1. wurtzite Al0.75Sc0.25N with Y on 8.33% of the cation sites, (0001) film at -2% biaxial strain, one quasi-random Al32Sc12Y4N48 cell: HSE06 on r2SCAN+rVV10 geometries (remark: this method missed its lab check) computed band gap Eg (counting any defect levels) 4.6 eV
2. Si-doped tetragonal HfO2 (P42/nmc) with 6.25% of the cation sites substituted, εxx = εyy = -1% referred to the polar phase's (001) plane, this phase's own lowest-energy orientation, one SQS realization, Hf30Si2O64: HSE06 on r2SCAN+rVV10 geometries (remark: not checked against measurements; the tetragonal cell is distorted, and is tetragonal only on average) computed band gap Eg (counting any defect levels) 6.1 eV
3. zincblende GaN containing substitutional Mg (4.17 at.%, cation basis) and O (4.17 at.%, anion basis), stress-free, Ga46Mg2N46O2 SQS supercell, one configuration: r²SCAN (remark: the same calculation in HSE06 missed its lab check) computed band gap Eg (counting any defect levels) 2.1 eV
4. antipolar orthorhombic (Pbca) HfO2 with Ca on 3.12% of the cation sites and compensating vacancies on 1.56% of the O sites, clamped to the polar phase's (111) plane at -2% biaxial strain, in its own lowest orientation, one quasi-random Hf31CaO63 cell: HSE06 on r2SCAN+rVV10 geometries (remark: not checked against measurements) computed band gap Eg (counting any defect levels) 5.5 eV
5. Li-Nb co-doped wurtzite GaN with 8.33% Li and 8.33% Nb on the cation sites, stress-free, Ga40Li4Nb4N48 SQS supercell, one configuration: r²SCAN (remark: the same calculation in HSE06 missed its lab check) computed band gap Eg (counting any defect levels) 1.1 eV
6. Pca2₁ HfO2 with 6.25% Al on cation sites, compensated by vacancies on 1.56% of O sites, (001) film, biaxial strain ε = -1%, one quasi-random cation arrangement in a Hf30Al2O63 cell: HSE06 on r2SCAN+rVV10 geometries (remark: not checked against measurements) computed band gap Eg (counting any defect levels) 5.5 eV
7. tetragonal (P42/nmc) ZrO2 co-doped with Y on 12.5% and Ti on 6.25% of the cation sites, with compensating vacancies on 3.12% of the O sites, stress-free, Zr26Y4Ti2O62 SQS supercell, one configuration: HSE06 on r2SCAN+rVV10 geometries (remark: not checked against measurements) computed band gap Eg (counting any defect levels) 5.0 eV
8. Eu-doped m-HfO2 (P21/c), 12.5 cat% Eu, with 3.12% compensating O vacancies, stress-free, Hf28Eu4O62 SQS supercell, one configuration: r²SCAN (remark: not checked against measurements; 4f levels left out) computed band gap Eg (counting any defect levels) 4.3 eV
9. zinc blende GaN with Ca on 12.5% of the cation sites and compensating vacancies on 4.17% of the N sites, stress-free, one quasi-random Ga42Ca6N46 cell: r2SCAN+rVV10 (remark: the same calculation in HSE06 missed its lab check) computed band gap Eg (counting any defect levels) 0.9 eV
10. rutile cell of 8 TiO2 formula units in which zirconium replaces 1 of the titanium atoms, epitaxial (101) film fully strained on RuO2, P-1 phase: DD-PBE0 on r2SCAN+rVV10 geometries (remark: not checked against measurements; for one orientation of the dopants) computed band gap Eg 3.2 eV
11. antipolar orthorhombic (Pbca) ZrO2 with La on 6.25% of the cation sites, Y on 6.25% of the cation sites and compensating vacancies on 3.12% of the O sites, stress-free, one quasi-random Zr28La2Y2O62 cell: r2SCAN+rVV10 (remark: not checked against measurements) computed band gap Eg (counting any defect levels) 4.3 eV
12. GaN (wurtzite), Y content 16.7% of cation sites, ε = 0% (biaxial), (0001) film, Ga40Y8N48 SQS supercell, collective wurtzite-to-wurtzite inversion via the layered-hexagonal geometry: HSE06 on r2SCAN+rVV10 geometries computed band gap Eg (at the transition state) 2.9 eV
13. Mg-doped rutile TiO2 with 1 Mg replacing Ti and 1 O vacancy per 8 formula units, most stable candidate in the search, 0% biaxially strained (001) layer with monoclinic Cm symmetry: DD-PBE0 on r2SCAN+rVV10 geometries (remark: not checked against measurements) computed band gap Eg 3.6 eV
14. Pca2₁ HfO2 with 6.25% Sc on cation sites, compensated by vacancies on 1.56% of O sites, (001) film, -3% biaxial strain, Hf30Sc2O63 SQS cell, homogeneous polarization switching with polar and spacer layers interchanged: HSE06 on r2SCAN+rVV10 geometries computed band gap Eg (at the transition state) 5.6 eV
15. Hf0.5Zr0.5O2, tetragonal, S.G. P42/nmc, εxx = εyy = -2% referred to the polar phase's (101) plane, this phase's own lowest-energy orientation, one SQS realization, Hf16Zr16O64: HSE06 on r2SCAN+rVV10 geometries (remark: not checked against measurements) computed band gap Eg 6.0 eV
16. cerium-doped HfO2, antipolar orthorhombic phase (Pbca), dopant concentration 6.25% of cation sites, εxx = εyy = +1% referred to the polar phase's (111) plane, this phase's own lowest-energy orientation, one SQS realization, Hf30Ce2O64: HSE06 on r2SCAN+rVV10 geometries (remark: not checked against measurements) computed band gap Eg (counting any defect levels) 4.0 eV
17. rock salt GaN with Zn on 4.17% of the cation sites and Ti on 4.17% of the cation sites, stress-free, one quasi-random Ga44Zn2Ti2N48 cell: r2SCAN+rVV10 (remark: the same calculation in HSE06 missed its lab check) computed band gap Eg (counting any defect levels) 1.1 eV
18. zinc blende GaN doped with Ge on 12.5% of cation sites, charge-compensated by cation vacancies on 4.17% of cation sites, stress-free, Ga40Ge6N48 SQS supercell, one configuration: HSE06 on r2SCAN+rVV10 geometries (remark: this method missed its lab check) computed band gap Eg (counting any defect levels) 2.2 eV
19. Al0.67Sc0.33N (wurtzite), Lu content 4.17% of cation sites, zero stress, one Al30Sc16Lu2N48 SQS supercell, coherent switching path through the planar layered-hexagonal structure: HSE06 on r2SCAN+rVV10 geometries computed band gap Eg (at the transition state) 2.7 eV
20. P42/nmc HfO2 with 25 cation% Zr layered plane by plane into adjacent cation planes normal to the polar phase's c-axis, Hf24Zr8O64 supercell, zero stress: r²SCAN computed band gap Eg (counting any defect levels) 5.0 eV
21. tetragonal P42/nmc HfO2 with Gd and Ta substituting 6.25% and 6.25% of the cations, respectively, stress-free, Hf28Gd2Ta2O64 SQS supercell, one configuration: HSE06 on r2SCAN+rVV10 geometries (remark: not checked against measurements; the tetragonal cell is distorted, and is tetragonal only on average; 4f levels left out) computed band gap Eg (counting any defect levels) 5.5 eV
22. Al0.67Sc0.33N:Y (8.33 cat%), layered hexagonal structure with the layers fixed flat, epitaxially strained to the (0001) plane of the wurtzite phase at 0% biaxial strain, single Al28Sc16Y4N48 SQS: HSE06 on r2SCAN+rVV10 geometries (remark: this method missed its lab check) computed band gap Eg (counting any defect levels) 2.2 eV
23. Ruddlesden-Popper phase Sr2TiO4 with 2 K-for-Sr and 2 Ta-for-Ti substitutions per 4 formula units, minimum-energy configuration among those examined, no residual stress, sp. gr. P4mm: DD-PBE0 on r2SCAN+rVV10 geometries (remark: not checked against measurements) computed band gap Eg 3.6 eV
24. Hf0.5Zr0.5O2 in the antipolar Pbca phase with Y substituting on 6.25% of cation sites and O-site vacancies on 1.56% (compensating) plus 1.56% (uncompensated) of O sites, stress-free, Hf15Zr15Y2O62 SQS supercell, one configuration: HSE06 on r2SCAN+rVV10 geometries (remark: not checked against measurements) computed band gap Eg (counting any defect levels) 1.9 eV